Simulation summary

- Sc4AlGa3O12 (space group R3): PBEsol (remark: doubtful: the cell and its end members may not have kept one structure) E_mix (ref. ScGaO3 and ScAlO3, both R32) 0.033 meV atom⁻¹